ωB97M-V/SMD//B3LYP-D4 run on transition state in the aqueous cleavage of the Al-N bond of Al(OH)2(H2O)-NHAl(OH)2(H2O) (a cluster model of AlN) by water, 3 further explicit waters, in pure water, hydrolysis; at this point: Al-N breaks finished: Al(central)–N(leaving) Wiberg index = 0.09, IAO partial charge of the central Al = 1.52 e, q_IAO(leaving N) = -1.08 e
ωB97M-V/SMD//B3LYP-D4 run on first transition state in the aqueous cleavage of the Al-N bond of Al(OH)2(H2O)-NHAl(OH)2(H2O) (a cluster model of AlN) by HF2⁻ with NH4⁺, 3 further explicit waters, etchant at 1 mol/L, its parts already together, a path on which the metal first binds the new group; at this point: Al-F forms and H transfer finished: Al(central)–N(leaving) Wiberg index = 0.49, IAO partial charge of the central Al = 1.57 e, q_IAO(leaving N) = -1.05 e, Wiberg bond order of the Al–F bond being formed = 0.11